formula, space group, system, method, remark, result, measured
ordered In0.75Ga0.25As0.5Sb0.5, No. 25, "aluminum on the indium site (AlIn) (site 2 of 2), substituted fraction x = 1/12", r2SCAN meta-GGA, -, substitution energy -0.22 eV, -
Hf2VC3, No. 164, "germanium on the carbon site (Ge_C) (next to 3 Hf and 3 V), substituted fraction x = 1/12", LAK, -, density of states N(E) averaged over approximately EF ± 0.4 eV 0.320 states/eV per atom, -
Bi2Al4O9, No. 55, -, DFT (PBEsol), -, formation energy from the elements -2.49 eV per atom, -
NaAuS2O8, No. 14, "neutral sulfur-on-gold antisite (SAu), 48 atoms per supercell", HSE06 hybrid DFT, -, theoretical widest band gap in the vicinity of the Fermi level 2.596 eV; theoretical HOMO-LUMO gap 2.538 eV; net spin magnetic moment per cell 1 μB; largest local spin magnetic moment μ_spin 0.265 μB, -
BaNi2Ga2, I4/mmm, "(100) surface, 4.2 Å film", HSE06 hybrid DFT, doubtful: it includes the strain energy of another functional's geometry, surface energy 0.78 J m⁻², -
SrAuAg(110), No. 62, d_slab = 6.0 Å, SG4, doubtful: it includes the strain energy of another functional's geometry, surface energy 0.87 J m⁻², -
Ba5BiSbO2, No. 8, -, r2SCAN meta-GGA, -, atomic volume 34.6 Å3/atom, -
La5CoIn, No. 123, -, SG4, -, density of states N(E) averaged over approximately EF ± 0.4 eV 1.154 states/eV per atom, -
TiMoSi3C5, P3m1, -, r2SCAN+SOC, -, density of states N(E) averaged over approximately EF ± 0.4 eV 0.317 states/eV per atom, -
Au6AgIn2, -, "(100) thin film, roughly 9 Å in thickness, outermost In sites occupied by Cu", HSE06 hybrid DFT, -, theoretical bandgap 0.00 eV, -
CaInN, -, "(100) thin film, roughly 11 angstroms thick, using the ordered phase's crystallographic axes, outermost indium atoms replaced by mercury", HISS, -, theoretical bandgap 0.00 eV, -
SiSn, Pmna, "(100) surface, 8.3 Å film, hydrogen-capped", DFT-LDA, doubtful: it includes the strain energy of another functional's geometry, surface energy referenced to the bulk and molecular H2 0.034 J m⁻², -
Ni3Ge, No. 139, -, DFT-LDA, -, density of states N(E) averaged over approximately EF ± 0.2 eV 0.675 states/eV per atom; ⟨vF⟩ 3.595 10⁵ m/s, -
Pd5Au7, -, "(100) film, about 13 Å thick ({10-12} on the underlying hexagonal axes)", r2SCAN meta-GGA, -, density of states N(E) averaged over approximately EF ± 0.2 eV 0.517 states/eV per atom, -
HfZrVSe6, No. 146, -, rVV10, -, theoretical bandgap 0.00 eV, -
Hf3Rh4Ni, No. 123, -, r2SCAN meta-GGA, -, lattice parameter along the a axis 4.388 Å; unit cell dimension c 6.584 Å; calculated density 13.17 g/cm3; average nearest-neighbor distance 2.736 Å; mean separation ⟨d⟩ between nickel and its 14 closest neighbors 2.932 Å, -
tin monoxide(010), No. 19, d_slab = 8.2 Å, r2SCAN meta-GGA, -, theoretical bandgap 1.87 eV, "bulk SnO (P4/nmm): band gap = 0.7 eV (indirect, optical absorption)"
La2PdAgGe2(11-20), No. 187, d_slab = 8.8 Å, HSE06 hybrid DFT, doubtful: it includes the strain energy of another functional's geometry, surface energy 1.19 J m⁻², -
CaAu2Al(11-20), No. 166, d_slab = 8.9 Å, SG4, doubtful: it includes the strain energy of another functional's geometry, surface energy 1.10 J m⁻², -
W2Rh9Zn, No. 123, "indium on the zinc site (InZn), substituted fraction x = 1/4", SevenNet-l3i5 (machine-learned potential), -, substitution energy 0.04 eV, -
Mn3FeZn2Al2, Fmmm, -, DFT (PBEsol), -, magnetization M 1.20 μB per atom, -
SrAuP, No. 119, -, DFT (PBEsol), -, K0 75 GPa, -
Zn5Se3Te2, R3m, "neutral Te interstitial, 40-atom cell, from the pure elements", r2SCAN+SOC, doubtful: it includes the strain energy of another functional's geometry, energy of formation 3.01 eV, -
tin monosulfide, No. 11, -, DFT (PBEsol), -, median of the energy distribution of optical transitions 2.401 eV, -